1. La3Sn (Pm-3m): PET-OMAD-S (machine-learned potential) lowest Γ-point phonon frequency excluding acoustic modes (imaginary reported as negative) 67.84 cm-1
2. Pb4Sn2P2O13 (Imm2): SevenNet-l3i5 (machine-learned potential) lowest Γ-point phonon frequency excluding acoustic modes (imaginary reported as negative) -375.5 cm-1
3. PtTe2 (P-3m1), -1% biaxial strain in the (10-10) plane: MACE-MPA-0 (machine-learned potential) lowest Γ-point phonon frequency excluding acoustic modes (imaginary reported as negative) 98.38 cm-1
4. zinc-blende CuCl (F-43m), +1% uniaxial strain along [001]: MACE-MPA-0 (machine-learned potential) lowest Γ-point phonon frequency excluding acoustic modes (imaginary reported as negative) 141.4 cm-1
5. VCoSi (#216), [001] axis strained by +3%, remaining dimensions unchanged: AM05 lowest Γ-point phonon frequency excluding acoustic modes (imaginary reported as negative) 288.9 cm-1
6. NbW$_{3}$ (#225): DFT (PBEsol) lowest Γ-point phonon frequency excluding acoustic modes (imaginary reported as negative) 172.4 cm-1
7. BaSrHfTiO$_{6}$ (#129): SevenNet-0 (machine-learned potential) lowest Γ-point phonon frequency excluding acoustic modes (imaginary reported as negative) -251.0 cm-1
8. HfTiB2 (R-3m): DFT (PBE) lowest Γ-point phonon frequency excluding acoustic modes (imaginary reported as negative) 209.0 cm-1